crystal, case, functional, result
V(NH₃)(OH)(H₂O)₄²⁺ (aq), "octahedral, triplet", ωB97M-V/SMD//B3LYP-D4 with no outer waters, IAO partial charge of V 1.47 e; intrinsic atomic orbital charge on the ammonia ligand 0.25 e; mean IAO charge of the aqua ligands 0.18 e; intrinsic atomic orbital (IAO) charge of the hydroxo ligand -0.43 e; charge of the most positive hydrogen atom in the intrinsic atomic orbital basis 0.445 e; net spin population (α − β) on V 2.01
V(NH₃)(H₂O)₅²⁺ (aq), "octahedral, quartet", ωB97M-V/SMD//B3LYP-D4 with no outer waters, IAO partial charge of V 1.15 e; intrinsic atomic orbital charge on the ammonia ligand 0.18 e; mean IAO charge of the aqua ligands 0.13 e; charge of the most positive hydrogen atom in the intrinsic atomic orbital basis 0.434 e; net spin population (α − β) on V 2.96